Computed values

| Crystal | Space group | System | Theory | Remark | VBM depth below vacuum [eV] |
|---|---|---|---|---|---|
| ordered Zr0.5Ti0.5Se0.5S2.5 | Pm, No. 6 | isolated sheet, 1 layer | DFT (r2SCAN) | doubtful | 6.00 |
| ordered Mg0.5Zn0.5Se | - | film with its surfaces parallel to the (11-20) planes, about 8 Å thick ({110} on the underlying cubic axes), with Te for the outermost Se | HSE06+D3(BJ)-ATM | - | 6.39 |
| B1 NaBr(001) | - | 11.9 Å film | HSE06@PBE | - | 7.23 |
| rutile GeO2(100) | - | 6.7 Å film | PBE+D3(BJ) | - | 8.44 |
| ordered Ge0.5Si0.5O2(001) | P21/c, No. 14 | 7.1 Å film | HSEsol | - | 8.54 |
| BP | P63/mmc, No. 194 | isolated sheet, 1 layer | hybrid DFT (HSE06) | - | 5.43 |
| HfTe2 | - | isolated sheet | r²SCAN+rVV10 | - | 4.86 |
| Mg2SnO4(010) | Pbam, No. 55 | 9.8 Å film | DFT (PBEsol) | - | 6.70 |